First-principles data

Formula; Space group; System; Method; Remark; Result
WIr3Co2; C2/m; (110) surface, 5.1 Å film; DFT-r2SCAN; -; "mean nearest-neighbour distance 2.487 Å; geometric slab thickness excluding atomic radii 3.962 Å; smallest interatomic separation 2.425 Å"
LaCr2P2 (lanthanum chromium phosphide); #139; vanadium-on-Cr substitution, substituted fraction x = 1/10; DFT-PBEsol; -; "D(E) averaged from about 0.4 eV below to about 0.4 eV above E_F 0.910 states/eV per atom; spin polarization around the Fermi energy 21.79 %; total magnetization of the cell 6.268 μB; maximum atom-resolved spin moment 0.760 μB"
β-PbO; -; Re-on-Pb substitution (Re_Pb), substituted fraction x = 1/16; DFT (LDA); doubtful: it includes the strain energy of another functional's geometry; substitution energy 3.1 eV
NbRu; P4/mmm; -; DFT-PBEsol; -; D(E) averaged from about 0.4 eV below to about 0.4 eV above E_F 1.103 states/eV per atom
HgZnS2; Pmc21; -; DFT-PBEsol; -; computed lowest direct bandgap 0.551 eV
TiSnS3Se; -; neutral Se vacancy (next to 2 Sn and 1 Ti) in a sheet, 36-atom cell; GAM; doubtful; electron affinity χ 5.4 eV
CoPtCu; P4mm; -; WC; -; magnetic moment 0.6 μ_B/atom
LuScO3 (lutetium scandium oxide); #194; (11-20)-oriented surface, t_film = 7.0 Å; DFT-HSE06; -; "mean nearest-neighbour distance 2.042 Å; geometric slab thickness excluding atomic radii 5.349 Å; smallest interatomic separation 1.918 Å"
CsRh2As2 (cesium rhodium arsenide); #139; (101)-oriented surface, t_film = 7.7 Å; DFT-r2SCAN; -; work function φ 3.9 eV
Mg3Cd3S5Se; Pm; neutral Mg vacancy (site 1 of 3), 24-atom cell; DFT-HSE06; doubtful; total magnetization of the cell 2 μB
Cr-Rh compound Cr2Rh3; #139; (101)-oriented surface, t_film = 7.8 Å; DFT-r2SCAN; doubtful; "D(E) averaged from about 0.2 eV below to about 0.2 eV above E_F 1.106 states/eV per atom; spin polarization around the Fermi energy 24.80 %; maximum atom-resolved spin moment 3.407 μB"
Mg-La compound Mg3La; -; (0001) slab, ≈8 Å thick, La → Ca substitution at the outermost La sites; DFT-r2SCAN; doubtful; D(E) averaged from about 0.2 eV below to about 0.2 eV above E_F 0.866 states/eV per atom
Mn4NiAuN2 (manganese nickel gold nitride); #187; -; DFT-PBEsol; -; "D(E) averaged from about 0.2 eV below to about 0.2 eV above E_F 0.593 states/eV per atom; spin polarization around the Fermi energy -36.99 %; Hill shear modulus 92.03 GPa; VRH Young's modulus 242.3 GPa; single-crystal elastic constant C11 351.1 GPa; single-crystal elastic constant C12 166.2 GPa"
Zr-Pt-Au compound Zr2PtAu3; #99; -; DFT-PBEsol; -; D(E) averaged from about 0.4 eV below to about 0.4 eV above E_F 0.401 states/eV per atom
Co-Cu compound Co6Cu; #12; Au-on-Co substitution (Au_Co) (next to 10 Co and 2 Cu), substituted fraction x = 1/30; WC; -; "D(E) averaged from about 0.4 eV below to about 0.4 eV above E_F 1.064 states/eV per atom; spin polarization around the Fermi energy -60.11 %; total magnetization of the cell 45.54 μB; maximum atom-resolved spin moment 1.607 μB"
Cs4HgP2 (cesium mercury phosphide); #166; (11-20)-oriented surface, t_film = 12.2 Å; DFT-HSE06; -; electron affinity χ 1.4 eV
MoCo3Ge4; R3; -; DFT-r2SCAN; -; formation enthalpy 0.0 eV per atom
Mg-Cu-Al compound Mg14CuAl; #187; -; DFT-r2SCAN; -; D(E) averaged from about 0.4 eV below to about 0.4 eV above E_F 0.322 states/eV per atom
LaYGe3 (lanthanum yttrium germanide); #63; (001)-oriented surface, t_film = 4.0 Å; DFT-r2SCAN; -; D(E) averaged from about 0.2 eV below to about 0.2 eV above E_F 0.681 states/eV per atom
Cr2MoCo5; Cmmm; -; optB88-vdW; doubtful: it includes the strain energy of another functional's geometry; mixing energy relative to Cr3Co5 and Mo3Co5 in the Cmmm structure -22.57 meV per atom
V8O (vanadium oxide); #136; -; DFT-r2SCAN; -; "lattice parameter a 8.686 Å; cell length c 2.957 Å; D_calc 6.306 g cm⁻³; mean nearest-neighbour distance 2.199 Å; average nearest-neighbor distance around O (CN = 6) 2.023 Å"
YPdAs2 (yttrium palladium arsenide); #12; Zn-on-Pd substitution (Zn_Pd), substituted fraction x = 1/8; DFT-r2SCAN; doubtful: the cells may differ in a second way, such as a distortion that only some of them made, so their differences needn't come from the stated change; "lattice parameter a 5.660 Å; cell length b 5.665 Å; cell length c 10.22 Å; average distance from the dopant site to its 8 nearest neighbors 2.676 Å; ΔV/V (per-atom volumes) -0.172 %"
InGaS2 (indium gallium sulfide); #140; Hg-on-Ga substitution (Hg_Ga), substituted fraction x = 1/8; AM05; doubtful: it includes the strain energy of another functional's geometry; substitution energy 1.4 eV
Rh-Pt-Ni compound Rh5PtNi2; #8; -; DFT-r2SCAN; -; "D_calc 12.86 g cm⁻³; mean nearest-neighbour distance 2.631 Å; lattice parameter a 17.45 Å; cell length b 2.674 Å; cell length c 4.596 Å; β (conventional cell) 95.05 °"
MgPb6S7 (magnesium lead sulfide); #2; neutral Li interstitial defect (Li_i), 28 atoms per supercell, pure elements as reference; rev-vdW-DF2; doubtful: it includes the strain energy of another functional's geometry; defect formation energy 0.1 eV
Ti-Mo-Co compound Ti6MoCo5; #71; (001)-oriented surface, t_film = 6.3 Å; DFT-r2SCAN; doubtful; work function φ 4.2 eV
Cr-Al compound CrAl; -; (110) slab, ≈11 Å thick, Al → Ga substitution at the outermost Al sites; DFT (LDA); doubtful; "D(E) averaged from about 0.2 eV below to about 0.2 eV above E_F 0.778 states/eV per atom; spin polarization around the Fermi energy 1.39 %; maximum atom-resolved spin moment 2.441 μB"
Ge4SeTe3; #8; neutral vacant Te site (Va_Te) (site 1 of 3), calculated in a cell of 32 atoms; DFT-PBEsol; -; "computed largest energy gap near the Fermi level 0.270 eV; computed HOMO-LUMO energy gap ΔE_HL 0.270 eV"
Co-Ag-Al compound CoAgAl2; #119; -; DFT-r2SCAN; -; "D(E) averaged from about 0.2 eV below to about 0.2 eV above E_F 0.372 states/eV per atom; average electron speed at the Fermi level 5.161 10⁵ m/s"
Mn2Ti3O8 (manganese titanium oxide); #12; -; DFT-r2SCAN; not the ground state; formation enthalpy -2.9 eV per atom
In2GaAlN4 (indium gallium aluminum nitride); #111; neutral vacant Ga site (Va_Ga), 32 atoms per supercell, pure elements as reference; TPSS; doubtful: it includes the strain energy of another functional's geometry; defect formation energy 7.0 eV
L12 Ir3Ta; -; -; MS-B86bl; -; D(E) averaged from about 0.4 eV below to about 0.4 eV above E_F 0.397 states/eV per atom